| Formula | Space group | Functional | Result |
|---|---|---|---|
| Li2NdTmSe4 | P2/m, no. 10 | DFT (r2SCAN) | me*[010] 0.40 m₀; out-of-plane (⊥ ab) electron effective mass m* 0.44 m₀; electron effective mass along a 0.63 m₀ |
| K3SmGa3B12S12I | P6_322, no. 182 | DFT (r2SCAN) | in-plane (ab) electron effective mass 4.0 m₀; effective electron mass in the c direction 0.41 m₀ |
| AlAsS3 | C2/m, no. 12 | r2SCAN+rVV10 | me*[010] 0.16 m₀; effective mass of electrons in the [101] direction 2.5 m₀; electron effective mass at 7° from [10−1] 4.1 m₀ |
| Sr2EuAsCl3 | P4/mmm | r2SCAN+rVV10 | in-plane (ab) electron effective mass 0.62 m₀; effective electron mass in the c direction 0.28 m₀ |
| Rb3Mg2CdF9 | P-3m1, no. 164 | DFT (r2SCAN) | in-plane (ab) electron effective mass 0.60 m₀; effective electron mass in the c direction 0.69 m₀ |
| K2PbRh2O6 | C2/m, no. 12 | DFT (r2SCAN) | effective electron mass at 3° to the a direction 0.82 m₀; me*[010] 0.88 m₀; electron effective mass in a direction tilted 3 degrees from the perpendicular to the ab plane 0.99 m₀ |
| BaInOsO6 | P312, no. 149 | DFT (r2SCAN) | in-plane (ab) electron effective mass 2.8 m₀; effective electron mass in the c direction 11 m₀ |
| Ag3(PF6)Br2 | C2/m, no. 12 | DFT (r2SCAN) | electron effective mass in a direction tilted 22 degrees from the perpendicular to the ab plane 0.40 m₀; me*[010] 0.49 m₀; electron effective mass at 4° from [10−1] 0.57 m₀ |
| K2UNp2S6 | C2/m, no. 12 | r2SCAN+rVV10 | electron effective mass along a 1.6 m₀; me*[010] 2.4 m₀; out-of-plane (⊥ ab) electron effective mass m* 38 m₀ |
| CuPS4 | C2/c, no. 15 | r2SCAN+rVV10 | electron effective mass along a 0.87 m₀; me*[010] 1.7 m₀; out-of-plane (⊥ ab) electron effective mass m* 6.2 m₀ |
| BaSnTe3 | C2/m | r2SCAN+rVV10 | electron effective mass at 10° from [101] 0.13 m₀; me*[010] 0.40 m₀; electron effective mass along a direction 30° from [001] 0.49 m₀ |
| PdSeO3 | C2/m, no. 12 | r2SCAN+rVV10 | me*[010] 0.73 m₀; effective electron mass at 19° to the a direction 0.93 m₀; electron effective mass in a direction tilted 19 degrees from the perpendicular to the ab plane 7.1 m₀ |
| BaLuCuFeO5 | P4mm | r2SCAN+U | in-plane (ab) electron effective mass 0.67 m₀ |
| KInI2 | P4/mmm, no. 123 | r2SCAN+rVV10 | in-plane (ab) electron effective mass 0.22 m₀; effective electron mass in the c direction 0.96 m₀ |
| Cu3O2(SO4) | P2_1, no. 4 | DFT (r2SCAN) | me*[010] 1.1 m₀ |
| Cs2TeSe4 | C2/m, no. 12 | r2SCAN+rVV10 | electron effective mass m* along a direction tilted 18° from the reciprocal axis a* 0.30 m₀; electron effective mass along a direction 18° from [001] 0.65 m₀; me*[010] 1.7 m₀ |
| Ba3TiTa4O15 | P4/mbm, no. 127 | DFT (r2SCAN) | in-plane (ab) electron effective mass 1.7 m₀; effective electron mass in the c direction 0.45 m₀ |
| 1T-Li2MnO2 | - | r2SCAN+U | in-plane (ab) electron effective mass 0.51 m₀; effective electron mass in the c direction 0.50 m₀ |
| C12H34Cl2N2O2 | P-1, no. 2 | r2SCAN+rVV10 | electron effective mass at 7° from [110] 0.73 m₀; electron effective mass at 16° from [1−11] 1.0 m₀; electron effective mass at 10° from [011] 1.5 m₀ |
| Na2LaBiS4 | P2/m, no. 10 | r2SCAN+rVV10 | me*[010] 0.21 m₀; electron effective mass along a direction 2° from [001] 0.61 m₀; electron effective mass m* along a direction tilted 2° from the reciprocal axis a* 2.3 m₀ |
| C6H18I4N2Pb | P2_1/c, no. 14 | r2SCAN+rVV10 | me*[010] 0.30 m₀; effective electron mass in the c direction 0.32 m₀ |
| BaHgBr6 | P2/m, no. 10 | r2SCAN+rVV10 | effective mass of electrons in the [10−1] direction 0.26 m₀; me*[010] 1.7 m₀; effective mass of electrons in the [101] direction 4.8 m₀ |
| Ba3P2S8 | P2_1/c, no. 14 | r2SCAN+rVV10 | electron effective mass in a direction tilted 12 degrees from the perpendicular to the ab plane 0.52 m₀; me*[010] 0.65 m₀; effective electron mass at 12° to the a direction 0.70 m₀ |
| LiMnSnS4 | Imma, no. 74 | DFT (r2SCAN) | effective electron mass in the c direction 0.41 m₀; electron effective mass along a 0.57 m₀; me*[010] 1.3 m₀ |